Simulation summary

Si2CGe (space group P3m1), +1.6% biaxial strain in the (0001) plane
functional: r²SCAN
lattice constant a: 3.507 Å
lattice constant c: 5.869 Å
density: 3.741 g/cm³
mean distance to the nearest neighbour: 2.051 Å
shortest distance from C to its first shell of neighbours: 1.918 Å
longest distance from C to its first shell of neighbours: 2.096 Å

Au2HgGeS2Te2 (space group No. 5)
functional: optPBE-vdW
volume: 29.6 Å³ per atom

AlBN2 (space group No. 115), +1.5% isotropic strain within the (110) plane
functional: PBEsol
computed smallest direct gap: 2.927 eV

As4O2SeS3 (space group No. 1)
functional: rVV10
hole mass (harmonic mean over directions): 0.708 m_e
shear modulus (Hill average): 10.31 GPa
Young's modulus (Hill average): 26.38 GPa
highest zone-centre vibration of the computed cell: 655.9 cm⁻¹
Poisson's ratio (Hill average): 0.280